First-principles data

With transition-state theory on HSE06-D3(BJ)//r2SCAN+rVV10, we obtain for the reaction C5H9O2* + H2O → tBuCOOH + OH* at a full inhibitor layer of pivalic acid (bound by tBuCOOH + NH2* → C5H9O2* + NH3; 3.4 per nm²) on amorphous Si3N4 film surface with NH2 and NH site densities of 4.3 and 4.3 nm⁻², respectively (A = 1.16 nm², P = 10 Pa) (remark: r2SCAN+rVV10 missed its lab check on layers' densities and losses; its edge-sharing tetrahedra may be unusually reactive; one patch of a glass that a learned potential made; the slab has a lower form) a k_B T² d ln k_des/dT for the gaseous product at 250 °C of 0.82 eV and a lg(k_des/s⁻¹) for gaseous product desorption, T = 250 °C of 9.7. With transition-state theory on HSE06-D3(BJ)//r2SCAN+rVV10, we obtain for the reaction Mo(C6H6)(C6H6·H)* + H2 → MoH(C6H6)(C6H6·H)* + H* (with that H on an atom that held the fragment, and then MoC12H14 leaves to the gas) on amorphous SiO2 with 4.1 OH per nm², carrying the product of O-H* + Mo(C6H6)2 → O-Mo(C6H6)(C6H6·H)* (A = 1.45 nm², P = 10 Pa) (remark: not checked against measurements; one patch of a glass that a learned potential made; the precursor's own reaction is doubtful; the slab has a lower form; with estimated vibrations) a k_B T² d ln k_des/dT for the gaseous product at 250 °C of 1.42 eV and a lg(k_des/s⁻¹) for gaseous product desorption, T = 250 °C of 5.6. With transition-state theory on rev-vdW-DF2//r2SCAN+rVV10, we obtain for the reaction O-H* + HfI4 → O-HfI3* + HI at a full inhibitor layer of butanethiol (bound by BuSH + OH* → C4H9S* + H2O; 3.3 per nm²), less one molecule per cell, on amorphous HfO2 with 6.7 OH/nm² (A = 1.19 nm², P = 10 Pa) (remark: not checked against measurements; one patch of a glass that a learned potential made; the separated products may be too high; with estimated vibrations) a k_B T² d ln k_des/dT for the gaseous product at 250 °C of 0.37 eV and a lg(k_des/s⁻¹) for gaseous product desorption, T = 250 °C of 12.0.